Calculated properties

* InAu2Zr3 (P4/mmm, No. 123), Va_{Zr}[0] center (next to 4 Au, 4 In and 4 Zr), calculated in a cell of 24 atoms: r²SCAN+SOC density of states within about 0.4 eV of the Fermi level 0.898 states/eV per atom
* SrAgCuSi2 (I-4m2), Pt substituting for Ag, 1 in 5: r2SCAN density of states within about 0.4 eV of the Fermi level 0.331 states/eV per atom
* Zn6Au2Ir (C2/m, No. 12): SOGGA density of states within about 0.4 eV of the Fermi level 0.264 states/eV per atom
* CoTa4Si (I422, No. 97), Va_{Ta}[0] center, calculated in a cell of 24 atoms: r²SCAN+SOC density of states within about 0.4 eV of the Fermi level 0.799 states/eV per atom
* In4Ni2MgCa (Amm2, No. 38): HSE06 density of states within about 0.4 eV of the Fermi level 0.319 states/eV per atom
* Ga3NiPt4Y2 (C222, No. 21), Cd_{Ga} center (8-fold site), substituted fraction x = 1/9: r2SCAN density of states within about 0.4 eV of the Fermi level 0.496 states/eV per atom
* Ga2Fe6B (P31m, No. 157): r²SCAN+rVV10 density of states within about 0.4 eV of the Fermi level 0.491 states/eV per atom, spin polarisation near the Fermi level -57.63 %, largest spin moment on one atom 2.748 μB
* AlCo4Ti3 (P4/mmm, No. 123), Zn_{Al} center, substituted fraction x = 1/4: r2SCAN density of states within about 0.4 eV of the Fermi level 0.396 states/eV per atom, spin polarisation near the Fermi level 79.38 %, net spin moment of the cell 10.83 μB, largest spin moment on one atom 1.173 μB
* SnAgPd2 (P4/mmm, No. 123), Pt_{Pd} center (next to 8 Pd and 4 Sn), substituted fraction x = 1/16: HSE06 density of states within about 0.4 eV of the Fermi level 0.401 states/eV per atom
* Zn2IrMgO6 (R3, No. 146), Zn_{Ir}[0] center, calculated in a cell of 40 atoms: LDA density of states within about 0.4 eV of the Fermi level 0.449 states/eV per atom
* CuURbS3 (Cmcm, No. 63), P_{S} center (5-fold site), substituted fraction x = 1/18: PBEsol density of states within about 0.4 eV of the Fermi level 0.935 states/eV per atom, spin polarisation near the Fermi level 96.05 %, net spin moment of the cell 11 μB, largest spin moment on one atom 1.746 μB
* Ru2La2CGe2 (C2/m, No. 12): optPBE-vdW density of states within about 0.4 eV of the Fermi level 0.530 states/eV per atom
* SnAuHf4N2 (P-6m2, No. 187): rMS-RPBEl density of states within about 0.4 eV of the Fermi level 0.355 states/eV per atom
* WRh3 (P63/mmc), Hf substituting for W, 1 in 6: r²SCAN+SOC (remark: doubtful: the average over energy may be far from the value at the Fermi level itself, and can even change the other way) density of states within about 0.4 eV of the Fermi level 0.655 states/eV per atom
* La4Al3O10 (I4/mmm), C substituting for O (site 3 of 4), 5% C: r²SCAN+D3(BJ)-ATM density of states within about 0.4 eV of the Fermi level 0.019 states/eV per atom
* SnAlZn2Ca (F222, No. 22): r2SCAN (remark: doubtful) density of states within about 0.4 eV of the Fermi level 0.240 states/eV per atom, energy of mixing from CaZn2Al2 and CaZn2Sn2 in the I4/mmm structure 2.037 meV/atom